First-principles data

## Th3Si2 [P4/mbm, tetragonal]
r2SCAN-L results
formation energy from the elements: -0.66 eV atom⁻¹
measured: formation enthalpy -279.6 kJ/mol (298 K)

## monoclinic boron sulfide
PET-OMat (a learned potential that was trained on PBE), at its own relaxed structure and not DFT's results
formation energy from the elements: -0.42 eV atom⁻¹
measured: formation enthalpy -60.3 kcal/mol, or -0.523 eV/atom (298.15 K, crystalline)